1. BiGaTeO6 (10-10) surface (P312), Ga-terminated, with 2 O beneath, from the bulk band edges: r2SCAN meta-GGA EA 3.85 eV
2. Ba4MnGa2S6F4 (201) surface (Cmce), S-terminated, with Ga beneath, from the bulk band edges: r2SCAN meta-GGA EA 1.96 eV
3. CaBiO3 (10-17) surface (R3), Bi-terminated, with O beneath, from the bulk band edges: r2SCAN meta-GGA EA 3.64 eV
4. LiNb13O33 (100) surface (C2/m), terminated by a half layer of O, with Nb, O, a half layer of O, NbO, O, a half layer of O and NbO2 beneath, from the bulk band edges: r2SCAN meta-GGA EA 4.01 eV
5. Sr2NdBiO6 (11-3) surface (P21/c), terminated by 3 O, with O beneath, from the bulk band edges: r2SCAN meta-GGA (remark: 4f levels left out) EA 3.73 eV
6. BaGa2Se4 (011) surface (Cccm), terminated by 2 Se, with BaGa2 beneath, from the bulk band edges: HSE06 hybrid DFT EA 3.60 eV
7. stannite Cu2ZnGeS4 (110) surface, terminated by a half layer of Cu2S2, with ZnGeS2 beneath, from the bulk band edges: HSE06 hybrid DFT EA 4.52 eV
8. RbNiBr3 (21-30) surface (P63/mmc), terminated by a half layer of Br, with Br (out of RbBr), Rb (out of RbBr), a half layer of Br, 2 Ni, 2 Br, RbBr, RbBr, 2 Br and 2 Ni beneath, from the bulk band edges: HSE06 hybrid DFT EA 3.46 eV
9. wurtzite-derived Zn3WN4 (001) surface, N-terminated, with Zn3W beneath, from the bulk band edges: r2SCAN meta-GGA EA 4.75 eV
10. Sr3ZnNb2O9 (P-3m1), (01-11) surface, ending in Sr3O3 over ZnNb2O6, from the bulk band edges: HSE06 hybrid DFT EA 0.91 eV
11. ZnAl2GeN4 (I-42m), (101) surface, ending in half a plane of Zn over N, from the bulk band edges: r2SCAN meta-GGA EA 2.82 eV
12. brannerite-type MnV2O6 (C2/m), (001) surface, ending in O over V, from the bulk band edges: r²SCAN+U EA 4.48 eV
13. Sr6Ni5O15 (11-20) surface (R32), terminated by 2 Sr, with SrO2 beneath, from the bulk band edges: HSE06 hybrid DFT EA 1.80 eV
14. Sr3SiO (010) surface (Pnma), terminated by a half layer of Sr, with O beneath, from the bulk band edges: r²SCAN+rVV10 EA 1.54 eV
15. Na2CuV2O4F6·2H2O (P21/c), (21-1) surface, ending in O2F2 over OFH, from the bulk band edges: r2SCAN meta-GGA EA 5.42 eV
16. MgO2 (Pa-3), (100) surface, ending in O over Mg, from the bulk band edges: r2SCAN meta-GGA EA 1.46 eV